HSE12s gives Cu(Rh) in Mg3Rh4Ti (space group P4/mmm) (1 out of 16) an electronic density of states near the Fermi level (within about 0.4 eV) of 0.261 states/eV per atom.